Simulation summary

Compound	Case	Theory	Remark	Result
H–I bond scission of HI* to H* + I* over the Si termination of NbSi2(10-12)	-	r²SCAN+rVV10//rev-vdW-DF2	not checked against measurements	reaction energy (each species adsorbed separately) -1.95 eV
elementary step HCOOH* → CHOH* + O* on Mo(110) precovered with 2.3 cyclopentadienyl groups per nm²	1.75 nm² of surface per periodic cell	RPBE//rev-vdW-DF2	not checked against measurements	reaction energy (each species adsorbed separately) -1.12 eV
reaction B2* → 2 B* on Si-terminated C54-TiSi2(111)	-	RPBE//rev-vdW-DF2	not checked against measurements; the surface itself rearranges	reaction energy (each species adsorbed separately) 0.27 eV
the reaction SiH4* → SiH3* + H* on Ni-terminated δ-Ni2Si(100) (axes b < a < c)	-	rev-vdW-DF2	not checked against measurements	reaction energy (each species adsorbed separately) -0.44 eV
reaction Ru(acac)* → Ru(CH3C(O)CC(CH3)O)* + H* on Ru/Si-terminated CsCl-type RuSi(110)	acac: acetylacetonate	RPBE//rev-vdW-DF2	this method puts whole depositions too far uphill	reaction energy (each species adsorbed separately) 0.83 eV
Cp(ads) → cyclo[CCHCHCHCH](ads) + H(ads) on the Al-terminated (110) surface of Al3Ta	-	optB88-vdW//rev-vdW-DF2	not checked against measurements	reaction energy (each species adsorbed separately) 0.85 eV
the reaction SiF3CH3* → CH3* + SiF3* on Si-terminated PtSi(011) (axes b < a < c)	-	rev-vdW-DF2	not checked against measurements	reaction energy (each species adsorbed separately) -1.08 eV
organosilicate glass (SiCOH) with CH3/Si = 1/3 (Si30C10O55H30 model)	reaction Si-CH3 + HCl → Si-Cl + CH4 of one molecule with one Si-CH3 bond, attack on Si bonded to 3 O and 1 C, cleaving one 1.84 Å bond to C that carries 3 H and 1 Si, at 110°, 111° and 112° to that bond, site chosen for low TS energy	r²SCAN+rVV10	this method missed its lab check on reaction energies; the glass is a bond-switching model	reaction energy (from the free gas and the empty glass, with the by-product removed to the gas, negative if favourable) -1.03 eV
dissociation of adsorbed BHI2 into adsorbed BI2 and H on Cu(111)	-	rev-vdW-DF2	not checked against measurements	reaction energy (each species adsorbed separately) -0.57 eV
splitting of chemisorbed SiH2N(CH3)2 into adsorbed SiHN(CH3)2 and a hydrogen adatom on Si-terminated TaSi2(10-12)	-	r²SCAN+rVV10//rev-vdW-DF2	not checked against measurements	reaction energy (each species adsorbed separately) -0.08 eV
amorphous SiO2 surface with an OH density of 4.1 nm⁻²	reaction O-H* + HfCp(NMe2)3 → O-Hf(C5H5)(NMe2)2* + HNMe2 (HfCp(NMe2)3 = (cyclopentadienyl)tris(dimethylamido)hafnium) at a full inhibitor layer of butyl(dimethylamino)dimethylsilane (bound by SiMe2(nBu)(NMe2) + H* → SiC6H15* + C2H7N; 2.1 per nm²), cell footprint 1.45 nm²	optB88-vdW//r²SCAN+rVV10	not checked against measurements; one patch of a glass that a learned potential made; the separated products may be too high; the slab has a lower form	reaction energy (from the separated reactants to the separated products) -0.86 eV
Si(100)-(2×1), with one F on each dimer atom	etch step (*Si)SnF3 + F2(g) → *SiF + SnF4(g) (F2 breaking the last Sn-Si back bond; once the site has reacted with 2 F2; Sn in place of the reacting Si atom), 1.18 nm² cell	HSE06-D3(BJ)//r²SCAN+rVV10	not checked against measurements; may include the relief of strain in an etched pit	reaction energy (from the separated reactants to the separated products) -5.44 eV